{"compound": "Bi₄O₁₁Ta₂", "space_group": "P-1", "method": "DFT (r2SCAN)", "⟨q_Bader⟩(Bi) [e]": 1.98, "⟨q_Bader⟩(Ta) [e]": 3.04, "⟨q_Bader⟩(O) [e]": -1.27}
{"compound": "La6Ag2Al", "space_group": "Immm", "method": "DFT (r2SCAN)", "⟨q_Bader⟩(La) [e]": 0.74, "⟨q_Bader⟩(Ag) [e]": -1.33, "⟨q_Bader⟩(Al) [e]": -1.76}
{"compound": "BaIn₂SnZn", "space_group": "I4mm", "method": "DFT (r2SCAN)", "⟨q_Bader⟩(Ba) [e]": 1.25, "⟨q_Bader⟩(Zn) [e]": -0.27, "⟨q_Bader⟩(In) [e]": -0.13, "⟨q_Bader⟩(Sn) [e]": -0.72}
{"compound": "FeHfIrTi", "space_group": "F-43m", "method": "DFT (r2SCAN)", "⟨q_Bader⟩(Hf) [e]": 1.56, "⟨q_Bader⟩(Ti) [e]": 1.43, "⟨q_Bader⟩(Fe) [e]": -0.63, "⟨q_Bader⟩(Ir) [e]": -2.36}
{"compound": "BaGaSn", "space_group": "P3m1", "method": "DFT (r2SCAN)", "⟨q_Bader⟩(Ba) [e]": 1.23, "⟨q_Bader⟩(Ga) [e]": -0.50, "⟨q_Bader⟩(Sn) [e]": -0.73}
{"compound": "BaO₆Pt₂", "space_group": "P-31m", "method": "DFT (r2SCAN)", "⟨q_Bader⟩(Ba) [e]": 1.71, "⟨q_Bader⟩(Pt) [e]": 1.82, "⟨q_Bader⟩(O) [e]": -0.89}
{"compound": "Tl3UGe2Se6", "space_group": "C2/m", "method": "r2SCAN+rVV10", "⟨q_Bader⟩(Tl) [e]": 0.54, "⟨q_Bader⟩(U) [e]": 1.94, "⟨q_Bader⟩(Ge) [e]": 0.77, "⟨q_Bader⟩(Se) [e]": -0.85}
{"compound": "MgRhTeO6", "space_group": "P-31c", "method": "DFT (r2SCAN)", "⟨q_Bader⟩(Mg) [e]": 1.79, "⟨q_Bader⟩(Rh) [e]": 1.64, "⟨q_Bader⟩(Te) [e]": 3.37, "⟨q_Bader⟩(O) [e]": -1.13}
{"compound": "As₂Mg₂Rh₅Zn", "space_group": "P4/mbm", "method": "DFT (r2SCAN)", "⟨q_Bader⟩(Mg) [e]": 1.65, "⟨q_Bader⟩(Rh) [e]": -0.63, "⟨q_Bader⟩(Zn) [e]": 0.29, "⟨q_Bader⟩(As) [e]": -0.22}
{"compound": "K2RaSnTe4", "space_group": "I-42m", "method": "r2SCAN+rVV10", "⟨q_Bader⟩(K) [e]": 0.79, "⟨q_Bader⟩(Ra) [e]": 1.44, "⟨q_Bader⟩(Sn) [e]": 0.76, "⟨q_Bader⟩(Te) [e]": -0.95}
{"compound": "InNiRuSc", "space_group": "Pmmm", "method": "DFT (r2SCAN)", "⟨q_Bader⟩(Sc) [e]": 1.52, "⟨q_Bader⟩(Ni) [e]": -0.66, "⟨q_Bader⟩(Ru) [e]": -1.05, "⟨q_Bader⟩(In) [e]": 0.18}
{"compound": "SrRh2Si2", "space_group": "I4/mmm", "method": "DFT (r2SCAN)", "⟨q_Bader⟩(Sr) [e]": 1.39, "⟨q_Bader⟩(Rh) [e]": -0.99, "⟨q_Bader⟩(Si) [e]": 0.29}
{"compound": "LaZn4Si3", "space_group": "P4/mmm", "method": "DFT (r2SCAN)", "⟨q_Bader⟩(La) [e]": 1.51, "⟨q_Bader⟩(Zn) [e]": 0.11, "⟨q_Bader⟩(Si) [e]": -0.65}
{"compound": "Hf₄Rh₃Ru", "space_group": "P4/mmm", "method": "DFT (r2SCAN)", "⟨q_Bader⟩(Hf) [e]": 1.60, "⟨q_Bader⟩(Ru) [e]": -1.59, "⟨q_Bader⟩(Rh) [e]": -1.61}
{"compound": "Mn3Sn", "space_group": "Pmmn", "method": "DFT (r2SCAN)", "⟨q_Bader⟩(Mn) [e]": 0.23, "⟨q_Bader⟩(Sn) [e]": -0.69}
{"compound": "lead diselenite", "space_group": "P2₁/c", "method": "DFT (r2SCAN)", "⟨q_Bader⟩(Pb) [e]": 1.54, "⟨q_Bader⟩(Se) [e]": 2.05, "⟨q_Bader⟩(O) [e]": -1.13}
{"compound": "MgAg2Au2", "space_group": "C2/m", "method": "DFT (r2SCAN)", "⟨q_Bader⟩(Mg) [e]": 1.62, "⟨q_Bader⟩(Ag) [e]": -0.12, "⟨q_Bader⟩(Au) [e]": -0.70}
{"compound": "ordered Cd₀.₂Zn₀.₈Se", "space_group": "I-4m2", "method": "DFT (r2SCAN)", "⟨q_Bader⟩(Cd) [e]": 0.80, "⟨q_Bader⟩(Zn) [e]": 0.84, "⟨q_Bader⟩(Se) [e]": -0.83}
{"compound": "ScIr4B4", "space_group": "P42/nmc", "method": "DFT (r2SCAN)", "⟨q_Bader⟩(Sc) [e]": 1.74, "⟨q_Bader⟩(Ir) [e]": -0.53, "⟨q_Bader⟩(B) [e]": 0.09}
{"compound": "CuEu₂Ge₄O₁₂", "space_group": "P-1", "method": "r2SCAN+U", "⟨q_Bader⟩(Eu) [e]": 2.18, "⟨q_Bader⟩(Cu) [e]": 1.29, "⟨q_Bader⟩(Ge) [e]": 2.49, "⟨q_Bader⟩(O) [e]": -1.30}
{"compound": "Al₃FeZr", "space_group": "Pnma", "method": "DFT (r2SCAN)", "⟨q_Bader⟩(Zr) [e]": 1.26, "⟨q_Bader⟩(Fe) [e]": -3.75, "⟨q_Bader⟩(Al) [e]": 0.83}
{"compound": "Ga₃HfRh₄", "space_group": "P4/mmm", "method": "DFT (r2SCAN)", "⟨q_Bader⟩(Hf) [e]": 1.76, "⟨q_Bader⟩(Rh) [e]": -0.82, "⟨q_Bader⟩(Ga) [e]": 0.51}
{"compound": "C6H12N6O10Zn", "space_group": "P-1", "method": "r2SCAN+rVV10", "⟨q_Bader⟩(Zn) [e]": 1.40, "⟨q_Bader⟩(C) [e]": 0.44, "⟨q_Bader⟩(O) [e]": -0.84, "⟨q_Bader⟩(N) [e]": -0.21, "⟨q_Bader⟩(H) [e]": 0.47}
{"compound": "As₃Ca₂Cd₂", "space_group": "C2/m", "method": "DFT (r2SCAN)", "⟨q_Bader⟩(Ca) [e]": 1.45, "⟨q_Bader⟩(Cd) [e]": 0.41, "⟨q_Bader⟩(As) [e]": -1.24}
{"compound": "Cl₈CsMoTl₂", "space_group": "P2/m", "method": "r2SCAN+U+rVV10", "⟨q_Bader⟩(Cs) [e]": 0.86, "⟨q_Bader⟩(Tl) [e]": 0.97, "⟨q_Bader⟩(Mo) [e]": 1.82, "⟨q_Bader⟩(Cl) [e]": -0.58}
{"compound": "GaNi", "space_group": "C2/m", "method": "DFT (r2SCAN)", "⟨q_Bader⟩(Ni) [e]": -0.35, "⟨q_Bader⟩(Ga) [e]": 0.35}
{"compound": "Ag₂F₁₄ZnZr₂", "space_group": "C2/m", "method": "DFT (r2SCAN)", "remark": "Its Ag is formally divalent, but has no moment here. Opposed spins weren't tried, and may lie lower and have a far wider gap, so this state and its values may be false", "⟨q_Bader⟩(Ag) [e]": 1.31, "⟨q_Bader⟩(Zn) [e]": 1.57, "⟨q_Bader⟩(Zr) [e]": 2.91, "⟨q_Bader⟩(F) [e]": -0.71}
{"compound": "Fe2ZrGa", "space_group": "Pmma", "method": "DFT (r2SCAN)", "⟨q_Bader⟩(Fe) [e]": -0.36, "⟨q_Bader⟩(Zr) [e]": 1.39, "⟨q_Bader⟩(Ga) [e]": -0.67}
{"compound": "BaCa₂Cu₃O₉SrTl", "space_group": "Pm", "method": "DFT (r2SCAN)", "⟨q_Bader⟩(Tl) [e]": 1.38, "⟨q_Bader⟩(Ba) [e]": 1.56, "⟨q_Bader⟩(Sr) [e]": 1.61, "⟨q_Bader⟩(Ca) [e]": 1.58, "⟨q_Bader⟩(Cu) [e]": 1.11, "⟨q_Bader⟩(O) [e]": -1.23}
{"compound": "AgBa₂Bi", "space_group": "Fm-3m", "method": "r2SCAN+rVV10", "⟨q_Bader⟩(Ba) [e]": 1.23, "⟨q_Bader⟩(Ag) [e]": -0.87, "⟨q_Bader⟩(Bi) [e]": -1.59}
{"compound": "F₈K₂Ti", "space_group": "C2/m", "method": "DFT (r2SCAN)", "⟨q_Bader⟩(K) [e]": 0.92, "⟨q_Bader⟩(Ti) [e]": 2.53, "⟨q_Bader⟩(F) [e]": -0.55}
{"compound": "C₂F₂O₆Pb₂Ra", "space_group": "R-3m", "method": "r2SCAN+rVV10", "⟨q_Bader⟩(Ra) [e]": 1.77, "⟨q_Bader⟩(Pb) [e]": 1.48, "⟨q_Bader⟩(C) [e]": 2.34, "⟨q_Bader⟩(O) [e]": -1.30, "⟨q_Bader⟩(F) [e]": -0.80}